Computed values

| compound | space group | method | result |
|---|---|---|---|
| Ca2SeS | No. 166 | the study of doping limits (r²SCAN+rVV10, against HSE06's band edges) | VBM-referenced Fermi energy at the hole-doping limit -0.52 eV; n-type doping limit below the conduction band minimum -1.30 eV; larger of the n-type and p-type doping limits -0.52 eV |
| Si5C5H2 | No. 164 | the study of doping limits (r²SCAN+rVV10, against HSE06's band edges) | VBM-referenced Fermi energy at the hole-doping limit 0.25 eV; n-type doping limit below the conduction band minimum -0.69 eV |
| Mg2K2AsP | No. 53 | the study of doping limits (r²SCAN, against HSE06's band edges) | VBM-referenced Fermi energy at the hole-doping limit -0.38 eV; n-type doping limit below the conduction band minimum -0.19 eV; larger of the n-type and p-type doping limits -0.19 eV |
| B3As2P | No. 36 | the study of doping limits (r²SCAN, against HSE06's band edges) | VBM-referenced Fermi energy at the hole-doping limit -1.24 eV; n-type doping limit below the conduction band minimum -0.08 eV |
| CaBi4O9 | P2/c | the study of doping limits (r²SCAN, against HSE06's band edges) | VBM-referenced Fermi energy at the hole-doping limit 1.04 eV |
| GeSi7 | No. 4 | the study of doping limits (r²SCAN+rVV10, against HSE06's band edges) | VBM-referenced Fermi energy at the hole-doping limit -0.74 eV; n-type doping limit below the conduction band minimum -0.82 eV |
| Ba2ScInTe5 | Cmc21 | the study of doping limits (r²SCAN+rVV10, against HSE06's band edges) | VBM-referenced Fermi energy at the hole-doping limit -0.30 eV; n-type doping limit below the conduction band minimum 0.07 eV |
| Ge3Nb8SiTe16 | No. 2 | the study of doping limits (r²SCAN+rVV10, against HSE06's band edges) | VBM-referenced Fermi energy at the hole-doping limit -1.08 eV; n-type doping limit below the conduction band minimum -0.58 eV |
| BiAl3Te6 | P-31m | the study of doping limits (r²SCAN+rVV10, against HSE06's band edges) | VBM-referenced Fermi energy at the hole-doping limit 0.01 eV; n-type doping limit below the conduction band minimum 0.67 eV |
| c-boron monoarsenide | - | the study of doping limits (r²SCAN+rVV10, against HSE06's band edges) | VBM-referenced Fermi energy at the hole-doping limit -1.02 eV; n-type doping limit below the conduction band minimum -0.21 eV |
| Ca3Sb2Br6 | No. 166 | the study of doping limits (r²SCAN+rVV10, against HSE06's band edges) | VBM-referenced Fermi energy at the hole-doping limit -0.76 eV; n-type doping limit below the conduction band minimum 0.19 eV |
| CuPN2 | I-42d | the study of doping limits (r²SCAN, against HSE06's band edges) | VBM-referenced Fermi energy at the hole-doping limit -1.36 eV; n-type doping limit below the conduction band minimum 2.32 eV |